Formula  Symmetry  Case  Method  Remark  Vacuum work function [eV]  measured
(110) L10 AuPd surface  -  6.0 Å film  DFT (PBEsol)  -  5.5  -
(100) orthorhombic GePt surface  -  8.6 Å film  DFT (PBE)  -  4.9  -
(001) ReSTe surface  F-43m  10.0 Å film  DFT (PBEsol)  -  4.7  -
S2Ti  -  neutral vacant sulfur site (Va_S) in a sheet, 48-atom cell  DFT (PBEsol)  -  5.6  -
WMo2Si6  -  (001) film, about 10 Å thick ({100} on the underlying tetragonal axes), with Nb for the outermost Mo  AM05  -  4.4  -
(001) HfSi4Ti surface  C2/m  12.8 Å film  DFT (PBEsol)  -  4.7  -
(10-10) Mo2Nb surface  P-3m1  5.3 Å film  AM05  doubtful: the cells may differ in a second way, such as a distortion that only some of them made, so their differences needn't come from the stated change  3.6  -
(0001) corundum-type O3Ti2 surface  R-3c  9.3 Å film  DFT-LDA  -  2.7  O3Ti2 (R-3c): work function 3.9 eV (single crystal, (10-12) face, UHV cleaved)
IrPd3  P21/m  (010) surface, 3.9 Å film  PW91  -  5.2  -
(110) AlSb surface  F-43m  6.5 Å film  DFT (PBEsol)  -  5.0  work function 4.86 eV (single crystal, (110) face, 300 K)
(010) beta-SiZr surface  Cmcm  14.8 Å film  DFT (PBE)  -  3.2  -
(11-20) layered CoLiO2 surface  R-3m  7.0 Å film  DFT (PBEsol)  -  4.3  CoLiO2 (R-3m): work function 4.36 eV (p-type)
(110) NiPtSi2 surface  P4mm  4.6 Å film  DFT-LDA  -  5.2  -
(0001) Pd2Rh surface  P-3m1  13.5 Å film  DFT-LDA  -  5.5  -
(11-20) C2SiW surface  R3m  9.3 Å film  r2SCAN meta-GGA  -  4.7  -
NbNiSi  F-43m  (110) surface, 9.8 Å film  DFT-LDA  -  4.8  -
(110) MoW surface  P4/mmm  9.0 Å film  WC  -  4.6  -
Nb2CN  R-3m  (11-20) surface, 9.4 Å film  DFT (PBE)  -  3.7  -
Au  -  (111)-oriented slab, about 7 Å thick  revPBE  -  5.1  -
Mg2Cu2SnSb  Pmn21  (100) surface, 4.3 Å film  vdW-DF-cx  doubtful: the k-mesh, or the interpolation on it, may be too coarse  3.9  -
(11-20) WC-type NW surface  -  14.4 Å film  WC  -  4.6  NW (phase not stated): work function 5 eV (capacitor top electrode material)
Hf2V2CN3  C2/m  (010) surface, 7.7 Å film  DFT-LDA  -  3.5  -
Ge2Ta  -  (0001)-oriented slab, about 9 Å thick, with As for the outermost Ge  r2SCAN meta-GGA  -  4.5  -
HfSi  -  (001)-oriented slab, about 8 Å thick, with Zr for the outermost Hf  DFT (PBE)  -  3.8  -
MoReS8V2  -  nanosheet  PBE+SOC  -  5.8  -
(111) Co surface  Fm-3m  6.1 Å film  DFT (PBE)  -  5.0  Co (fcc, Fm-3m): work function 5 eV
TaNbC2  R-3m  (11-20) surface, 6.3 Å film  DFT (PBE)  -  4.1  -
(10-10) hexagonal close-packed Tc surface  -  9.4 Å film  DFT (PBE)  -  4.4  Tc (P63/mmc): work function 4.88 eV (polycrystal)
NbS4W  Pmma  nanosheet, 2 layers  PBE+D3(BJ)  -  5.9  -
(100) NbP2 surface  C2/m  15.4 Å film  DFT-LDA  -  4.0  -
NbRu2Al  Fm-3m  (110) surface, 6.6 Å film  DFT (PBE)  -  4.5  -
(001) ReW2 surface  Fmmm  19.8 Å film  DFT-LDA  -  5.2  -